Computed values

ZrO2 (space group Pca21), +2.4% shear strain between [001] and [010] by BLYP => E_strained − E_unstrained 1.573 meV/atom, shear stress 1.734 GPa
RbInO2 (space group R-3m), -1.5% axial strain in the [0001] direction by PBEsol => E_strained − E_unstrained 1.834 meV/atom, stress along the uniaxial loading direction (positive for tension) -2.312 GPa
MgCdSTe (space group Pmm2), (001)-plane biaxial strain: -1.5% by r2SCAN => E_strained − E_unstrained 1.987 meV/atom, half-trace of the in-plane stress tensor (compression negative) -0.699 GPa
IGZO (space group R3m), (0001)-plane biaxial strain: -1% by PBEsol => E_strained − E_unstrained 2.107 meV/atom, half-trace of the in-plane stress tensor (compression negative) -2.849 GPa
YScIn2N4 (space group C2/m), (001)-plane biaxial strain: +2.4% by MACE-MPA-0 (machine-learned potential) => E_strained − E_unstrained 10.21 meV/atom, half-trace of the in-plane stress tensor (compression negative) 4.982 GPa
magnesium cyanamide (space group R-3m), (0001)-plane biaxial strain: +0.75% by r2SCAN => E_strained − E_unstrained 0.483 meV/atom, half-trace of the in-plane stress tensor (compression negative) 1.358 GPa
In3AlAs2Sb2 (space group Cmm2), +1% axial strain in the [010] direction by r2SCAN => E_strained − E_unstrained 0.703 meV/atom, stress along the uniaxial loading direction (positive for tension) 0.742 GPa
silver thiophosphate (space group Pmn2_1), ε_biax = +1.5% in the (001) plane, all other strains zero by PBEsol => E_strained − E_unstrained 3.738 meV/atom, half-trace of the in-plane stress tensor (compression negative) 1.877 GPa
chalcopyrite AGSe (space group I-42d), +2.4% axial strain in the [110] direction by PET-OMAD-S+D3(BJ) (machine-learned potential) => E_strained − E_unstrained 2.085 meV/atom, stress along the uniaxial loading direction (positive for tension) 1.091 GPa
Mg2Sc2Ni (space group I4/mmm), (001)-plane biaxial strain: +2% by MACE-MPA-0 (machine-learned potential) => E_strained − E_unstrained 4.527 meV/atom, half-trace of the in-plane stress tensor (compression negative) 1.765 GPa
RbY2InS4 (space group P-6m2), (11-20)-plane biaxial strain: -2% by CHGNet 0.3.0 (machine-learned potential) => E_strained − E_unstrained 3.149 meV/atom, half-trace of the in-plane stress tensor (compression negative) -0.912 GPa
Pt3Cd (space group Pm-3m), (001)-plane biaxial strain: +0.8% by PET-MAD-S 1.6 (machine-learned potential) => E_strained − E_unstrained 0.932 meV/atom, half-trace of the in-plane stress tensor (compression negative) 1.115 GPa
ordered Ga0.5Al0.5N (space group R3m), -0.5% axial strain in the [11-20] direction by PET-OMat-S (machine-learned potential) => E_strained − E_unstrained 0.233 meV/atom, stress along the uniaxial loading direction (positive for tension) -1.424 GPa
BaCdOSe (space group P6_3mc), (0001)-plane biaxial strain: -0.75% by PBEsol => E_strained − E_unstrained 0.887 meV/atom, half-trace of the in-plane stress tensor (compression negative) -0.718 GPa
Ga4BAs5 (space group I-4m2), +1% axial strain in the [100] direction by PBEsol => E_strained − E_unstrained 0.801 meV/atom, stress along the uniaxial loading direction (positive for tension) 1.235 GPa
HgZn2CdSSe3 (space group Cm), +0.75% biaxial strain in the (001) plane by PET-OMat-S (machine-learned potential) => E_strained − E_unstrained 0.654 meV/atom, half-trace of the in-plane stress tensor (compression negative) 0.531 GPa
ordered AlAs0.25Sb0.75 (space group P3m1), +3% axial strain in the [0001] direction by PET-OMat-S (machine-learned potential) => E_strained − E_unstrained 8.158 meV/atom, stress along the uniaxial loading direction (positive for tension) 2.952 GPa
InSiS3 (space group P-31m), (0001)-plane biaxial strain: +0.5% by PET-MAD-S 1.6+D3(BJ) (machine-learned potential) => E_strained − E_unstrained 0.520 meV/atom, half-trace of the in-plane stress tensor (compression negative) 0.762 GPa
CsRb5Au2Br4 (space group C2/m), (001)-plane biaxial strain: -1.5% by BEEF-vdW => E_strained − E_unstrained 1.090 meV/atom, half-trace of the in-plane stress tensor (compression negative) -0.229 GPa
GdCuO2 (space group P6_3/mmc), (0001)-plane biaxial strain: -1% by MACE-MPA-0 (machine-learned potential) => E_strained − E_unstrained 1.798 meV/atom, half-trace of the in-plane stress tensor (compression negative) -1.773 GPa
Ag2HgGeS2Te2 (space group C2), -1.5% uniaxial strain along [010] by PBEsol => E_strained − E_unstrained 0.441 meV/atom, stress along the uniaxial loading direction (positive for tension) -0.352 GPa
Li2H4O2BrI (space group Pmm2), +0.5% uniaxial strain along [001] by PBEsol => E_strained − E_unstrained 0.018 meV/atom, stress along the uniaxial loading direction (positive for tension) 0.174 GPa
CuCd2InSe4 (space group Cm), (010)-plane biaxial strain: +1% by PBEsol => E_strained − E_unstrained 1.358 meV/atom, half-trace of the in-plane stress tensor (compression negative) 0.838 GPa
NiAs-type magnesium telluride, (11-20)-plane biaxial strain: -3% by AM05 => E_strained − E_unstrained 13.38 meV/atom, half-trace of the in-plane stress tensor (compression negative) -2.782 GPa
1T-tin diselenide, +3% axial strain in the [11-20] direction by PET-OMat-S+D3(BJ) (machine-learned potential) (remark: doubtful: it relaxed to a cell whose proportions differ from the given one's by over 8%) => E_strained − E_unstrained 4.067 meV/atom, stress along the uniaxial loading direction (positive for tension) 1.832 GPa
barium trisulfide (space group P-42_1m), (001)-plane biaxial strain: +0.5% by r2SCAN => E_strained − E_unstrained 0.243 meV/atom, half-trace of the in-plane stress tensor (compression negative) 0.413 GPa
Mn2AlGe (space group I4mm), +2% axial strain in the [110] direction by SevenNet-l3i5 (machine-learned potential) => E_strained − E_unstrained 2.771 meV/atom, stress along the uniaxial loading direction (positive for tension) 3.113 GPa
cadmium silicon phosphide chalcopyrite, ε_biax = +2% in the (100) plane, all other strains zero by LDA => E_strained − E_unstrained 9.054 meV/atom, half-trace of the in-plane stress tensor (compression negative) 3.533 GPa
MgZrN2 (space group R-3m), (0001)-plane biaxial strain: -2% by PBEsol => E_strained − E_unstrained 15.30 meV/atom, half-trace of the in-plane stress tensor (compression negative) -10.94 GPa
NaBiHf2O6 (space group R3), +3% axial strain along [11-20] at fixed cross-section by PBEsol (remark: doubtful: two programs disagree under PBEsol) => E_strained − E_unstrained 8.395 meV/atom
zinc telluride (space group F-43m), ε_biax = -1.5% in the (001) plane, all other strains zero by PET-MAD-S 1.6 (machine-learned potential) => E_strained − E_unstrained 4.295 meV/atom, half-trace of the in-plane stress tensor (compression negative) -1.671 GPa
tungsten(VI) oxide (space group P4/nmm), applied [001]–[110] shear of +3% by PBEsol => E_strained − E_unstrained 2.320 meV/atom, shear stress 1.786 GPa